formula & space group & theory & electronic permittivity by r2SCAN \\
\hline
K2 Li4 Te3 & I4/mmm, no. 139 & r2SCAN & 4.25 \\
Cl6 K2 Th1 & I4/m, no. 87 & r2SCAN & 2.67 \\
Cs1 Lu1 S4 Si1 & P2_12_12_1, no. 19 & r2SCAN & 4.34 \\
CsCdBrCl2 & P4/mmm & r2SCAN & 3.37 \\
In1 O4 Pa1 & C2/c, no. 15 & r2SCAN & 5.18 \\
BaAgAs & P63/mmc & r2SCAN & 12.56 \\
Cl2 Cs1 I1 & R-3m, no. 166 & r2SCAN & 3.36 \\
La3 Mo1 N5 & I4/mcm, no. 140 & r2SCAN & 8.88 \\